NaLaRuH6 [F-43m, No. 216] by r2SCAN (remark: without LO-TO splitting) → highest optical phonon frequency at Γ 1830 cm^-1